| Crystal | Symmetry | Case | Method | Remark | ¹⁷⁷Hf A-tensor eigenvalue of smallest magnitude [MHz] | Principal component of A(¹⁷⁷Hf) with the second-largest magnitude [MHz] | Largest-magnitude principal value of the ¹⁷⁷Hf hyperfine tensor [MHz] |
|---|---|---|---|---|---|---|---|
| HfO2 | Pca21 | vacancy of O, charge -1, spin 1/2, on the O site with 4 Hf at a mean 2.18 Å, about C1 symmetry, nucleus: Hf with 6 O at 2.10 to 2.22 Å, 3.31 Å from the atom with the most spin | DFT-HSE06 | hardly checked against measurements for such a metal; the electron may be partly the host's own; the orbital term is left out, and may be large; the isotropic part lacks core polarization | -9.89 | -22.2 | -29.5 |